With HSE12, we obtain for Ga$_{2}$In$_{8}$As$_{3}$PSb$_{6}$ [Pm] (remark: doubtful: it includes the strain energy of another functional's geometry) a mixing enthalpy with respect to R3m GaIn$_{4}$As$_{2}$Sb$_{3}$ and R3m GaIn$_{4}$P$_{2}$Sb$_{3}$ of 0.512 meV atom⁻¹.

Calculations on the (100) surface of CaRh2GaSi [P4/nmm] (6.2 Å film) with DFT-r2SCAN yield a mean density of states in a window of roughly ±0.2 eV centred on E$_{F}$ of 0.401 states/eV per atom.

Calculations on a Bi atom occupying a Cd lattice site in rock-salt cadmium monoxide (1 in every 16 substituted) with DFT-PBEsol yield a mean density of states in a window of roughly ±0.4 eV centred on E$_{F}$ of 0.049 states/eV per atom.

Calculations on the (001) surface of TlZnCl3 [C2/m] (19.4 Å film) with PET-MAD-S 1.6 (machine-learned potential) yield a specific surface energy of 0.08 J/m2.

Calculations on SnSi$_{3}$CGe$_{3}$ [Amm2] with DFT-HSE06 (remark: doubtful: it includes the strain energy of another functional's geometry) yield a ΔH$_{f}$ of 0.48 eV per atom.

With DFT-HSE06, we obtain for a neutral Se interstitial in Zn$_{6}$S$_{4}$SeTe [Cm] (36-atom supercell) a calculated largest energy gap near the Fermi level of 2.135 eV and a calculated HOMO-LUMO energy gap ΔE$_{HL}$ of 2.135 eV.

With r2SCAN+D3(BJ)-ATM, we obtain for a (001)-oriented Al$_{5}$S$_{8}$ surface [F-43m] (14.7 Å thick film) a specific surface energy of 0.30 J/m2.

Calculations on the (11-20) surface of Y3PdAg2 [P-3m1] (7.5 Å film) with HSEsol (remark: doubtful: it includes the strain energy of another functional's geometry) yield a specific surface energy of 1.15 J/m2.

Calculations on a neutral vacant Sr site in strontium disilicide [R-3m] (24-atom supercell) with DFT-r2SCAN yield a mean density of states in a window of roughly ±0.4 eV centred on E$_{F}$ of 0.220 states/eV per atom.

With r2SCAN+rVV10, we obtain for a (110)-oriented V$_{5}$Mo$_{3}$ surface [P4/mmm] (8.5 Å thick film) a work function of 4.78 eV.

Calculations on Ag2Tl2S3Te [P1] with MS1 yield a calculated E$_{g}$ of 0.00 eV.

Measurements on Ni2Si (Pnma) find a band gap of 0 eV (metallic, no gap). With MS1, we obtain for dinickel silicide [P4/nmm] a calculated E$_{g}$ of 0.00 eV.